r2SCAN shifted to the HSE06 gap gives CaF8Na2Pb (Pmmm, no. 47) a refractive index at long wavelengths of 1.54, an electronic permittivity of 2.37, a refractive index at 589 nm of 1.56, a birefringence at long wavelengths of 0.040, a birefringence at 589 nm of 0.049 and a Abbe number of 30.

r2SCAN+U+rVV10 gives CuI2O2Sr2 (I4/mmm, no. 139) a field gradient Vzz (I) of 6.94 ×10²¹ V/m², a field gradient's asymmetry (I) of 0.00, a quadrupole coupling size (I) of 115 MHz and a highest NQR line (I) of 34.6 MHz.

DFT (r2SCAN) predicts that Co2CuNi (R-3m, no. 166) has an energy of formation of 0.08 eV per atom.

r2SCAN+rVV10 gives HfMnNa2Te4 (P2/m, no. 10) a Curie Weiss temperature of -41 K.